Calculated properties

1. ScBeB in P-6m2: GGA-PBEsol logarithmic average phonon frequency ω_log 29.3 meV, defect-free London length λL 47 nm, superconducting coherence length in the clean limit 46 nm, superconducting gap variation over the Fermi surface 51 %, λep⟨(ħω)²⟩ 1130 meV²
2. strontium gallium nitride SrGaN in P4/nmm: GGA-PBEsol logarithmic average phonon frequency ω_log 12.5 meV, λep⟨(ħω)²⟩ 183 meV²
3. lithium copper arsenide LiCuAs in P4/nmm: GGA-PBEsol logarithmic average phonon frequency ω_log 16.9 meV, λep⟨(ħω)²⟩ 134 meV², thermodynamic critical field Hc at 0 K 0 mT
4. Ti2Cd intermetallic in I4/mmm: GGA-PBEsol logarithmic average phonon frequency ω_log 22.6 meV, defect-free London length λL 69 nm, superconducting coherence length in the clean limit 809 nm, λep⟨(ħω)²⟩ 260 meV²
5. titanium rhodium carbide Ti4RhC3 in R-3m: GGA-PBEsol logarithmic average phonon frequency ω_log 17.9 meV, λep⟨(ħω)²⟩ 154 meV²
6. PaO2 in Fm-3m: GGA-PBEsol logarithmic average phonon frequency ω_log 32.9 meV, defect-free London length λL 71 nm, superconducting coherence length in the clean limit 1147 nm, λep⟨(ħω)²⟩ 560 meV²
7. Ra7BaPt intermetallic in I4mm: GGA-PBEsol logarithmic average phonon frequency ω_log 4.5 meV, λep⟨(ħω)²⟩ 4 meV²
8. HfRe2 intermetallic in Fd-3m: GGA-PBEsol logarithmic average phonon frequency ω_log 13.0 meV, defect-free London length λL 52 nm, superconducting coherence length in the clean limit 19 nm, superconducting gap variation over the Fermi surface 29 %, λep⟨(ħω)²⟩ 263 meV²
9. HfReTc intermetallic in Imma: GGA-PBEsol logarithmic average phonon frequency ω_log 14.0 meV, defect-free London length λL 55 nm, superconducting coherence length in the clean limit 15 nm, superconducting gap variation over the Fermi surface 33 %, λep⟨(ħω)²⟩ 332 meV², clean-limit depairing current density 216 MA/cm²
10. Ti3Mo2In intermetallic in P4/mmm: GGA-PBEsol logarithmic average phonon frequency ω_log 18.1 meV, defect-free London length λL 52 nm, superconducting coherence length in the clean limit 120 nm, superconducting gap variation over the Fermi surface 65 %, λep⟨(ħω)²⟩ 261 meV²
11. calcium rhodium silicide CaRh6Si4 in P-6m2: GGA-PBEsol logarithmic average phonon frequency ω_log 21.8 meV, λep⟨(ħω)²⟩ 137 meV²
12. SrTl3 intermetallic in P63/mmc: GGA-PBEsol logarithmic average phonon frequency ω_log 4.9 meV, defect-free London length λL 54 nm, superconducting coherence length in the clean limit 172 nm, superconducting gap variation over the Fermi surface 12 %, λep⟨(ħω)²⟩ 37 meV²
13. Sc2ZrP2H2 in R-3m: GGA-PBEsol logarithmic average phonon frequency ω_log 26.9 meV, λep⟨(ħω)²⟩ 358 meV²
14. RhPb2 in I4/mcm: GGA-PBEsol logarithmic average phonon frequency ω_log 8.9 meV, defect-free London length λL 54 nm, superconducting coherence length in the clean limit 634 nm, λep⟨(ħω)²⟩ 55 meV²
15. Ca2TlPb intermetallic in Fm-3m: GGA-PBEsol logarithmic average phonon frequency ω_log 6.9 meV, defect-free London length λL 37 nm, superconducting coherence length in the clean limit 1798 nm, λep⟨(ħω)²⟩ 48 meV²
16. iridium beryllium silicide Ir2BeSi in Fm-3m: r²SCAN logarithmic average phonon frequency ω_log 11.6 meV, λep⟨(ħω)²⟩ with the r²SCAN functional 103 meV²
17. cupric telluride (CuTe) in F-43m: GGA-PBEsol logarithmic average phonon frequency ω_log 6.3 meV, defect-free London length λL 42 nm, superconducting coherence length in the clean limit 559 nm, superconducting gap variation over the Fermi surface 34 %, λep⟨(ħω)²⟩ 77 meV²
18. ThRuBi intermetallic in F-43m: GGA-PBEsol logarithmic average phonon frequency ω_log 9.2 meV, defect-free London length λL 87 nm, superconducting coherence length in the clean limit 6 nm, superconducting gap variation over the Fermi surface 7 %, λep⟨(ħω)²⟩ 211 meV²
19. lithium beryllium boride LiBeB in P21/m: GGA-PBEsol logarithmic average phonon frequency ω_log 42.7 meV, λep⟨(ħω)²⟩ 700 meV²
20. NaSn2 intermetallic in P6/mmm: GGA-PBEsol logarithmic average phonon frequency ω_log 8.3 meV, defect-free London length λL 43 nm, superconducting coherence length in the clean limit 341 nm, superconducting gap variation over the Fermi surface 35 %, λep⟨(ħω)²⟩ 71 meV², thermodynamic critical field Hc at 0 K 17 mT
21. Ti2Ru intermetallic in I4/mmm: GGA-PBEsol logarithmic average phonon frequency ω_log 24.2 meV, defect-free London length λL 50 nm, superconducting coherence length in the clean limit 769 nm, λep⟨(ħω)²⟩ 279 meV²
22. CuTiS2 in R3m: GGA-PBEsol logarithmic average phonon frequency ω_log 16.0 meV, defect-free London length λL 65 nm, superconducting coherence length in the clean limit 112 nm, superconducting gap variation over the Fermi surface 70 %, λep⟨(ħω)²⟩ 292 meV²
23. scandium nickel silicide ScNi2Si2 in I4/mmm: GGA-PBEsol logarithmic average phonon frequency ω_log 22.0 meV, λep⟨(ħω)²⟩ 265 meV²
24. rhodium beryllium germanide RhBe4Ge in F-43m: GGA-PBEsol logarithmic average phonon frequency ω_log 29.7 meV, defect-free London length λL 52 nm, superconducting coherence length in the clean limit 6132 nm, λep⟨(ħω)²⟩ 628 meV²
25. niobium selenide Nb2Se in P4/nmm: GGA-PBEsol logarithmic average phonon frequency ω_log 13.7 meV, defect-free London length λL 81 nm, superconducting coherence length in the clean limit 81 nm, superconducting gap variation over the Fermi surface 113 %, λep⟨(ħω)²⟩ 204 meV²
26. ε-dititanium nitride: GGA-PBEsol logarithmic average phonon frequency ω_log 33.8 meV, λep⟨(ħω)²⟩ 536 meV²
27. ordered Ba0.5Sr0.5Ga in Amm2: GGA-PBEsol logarithmic average phonon frequency ω_log 7.3 meV, defect-free London length λL 111 nm, superconducting coherence length in the clean limit 25 nm, superconducting gap variation over the Fermi surface 30 %, λep⟨(ħω)²⟩ 91 meV²
28. calcium platinum phosphide CaPtP in P63/mmc: GGA-PBEsol logarithmic average phonon frequency ω_log 13.8 meV, defect-free London length λL 47 nm, superconducting coherence length in the clean limit 207 nm, superconducting gap variation over the Fermi surface 43 %, λep⟨(ħω)²⟩ 207 meV²
29. zirconium beryllium boride ZrBeB in P-6m2: r²SCAN logarithmic average phonon frequency ω_log 37.0 meV, clean-limit London penetration depth (r2SCAN) 42 nm, clean-limit coherence length (r2SCAN) 768 nm, λep⟨(ħω)²⟩ with the r²SCAN functional 916 meV²
30. YPtP in P-6m2: GGA-PBEsol logarithmic average phonon frequency ω_log 13.3 meV, defect-free London length λL 56 nm, superconducting coherence length in the clean limit 870 nm, λep⟨(ħω)²⟩ 160 meV²
31. thorium lead antimonide Th3PbSb2 in P-3m1: GGA-PBEsol logarithmic average phonon frequency ω_log 10.0 meV, λep⟨(ħω)²⟩ 38 meV²
32. RbAgPb3 intermetallic in I4mm: GGA-PBEsol logarithmic average phonon frequency ω_log 5.6 meV, defect-free London length λL 59 nm, superconducting coherence length in the clean limit 583 nm, superconducting gap variation over the Fermi surface 16 %, λep⟨(ħω)²⟩ 32 meV²